Mn3CrO8 (P63mc); r2SCAN+U shifted to the HSE06 gap; zero-frequency electronic refractive index: 2.62; electronic part of the relative permittivity (εel): 6.87; RI at 589 nm: 3.40; birefringence Δn at long wavelengths: 0.117; birefringence at 589 nm: 0.435; direct optical absorption onset E_onset at 1 μm⁻¹: 2.10 eV
NaScSnCl6 (P-31c, trigonal); r2SCAN+rVV10; ΔHf: -1.97 eV per atom
TiV3Mo4 (P4/mmm); r²SCAN; average Bader charge of Ti: 1.09 e; average Bader charge of V: 0.62 e; average Bader charge of Mo: -0.74 e
AgGa6Al3 (Cmc21, orthorhombic); r²SCAN; ħω_p: 4.12 eV; RMS Fermi velocity: 6.32 ×10⁵ m/s; electrical resistivity times electron MFP: 20.5 ×10⁻¹⁶ Ω m²; minimum plasma frequency: 3.25 eV; maximum plasma energy ħω_p: 4.93 eV; resistivity × MFP along the best axis: 15.3 ×10⁻¹⁶ Ω m²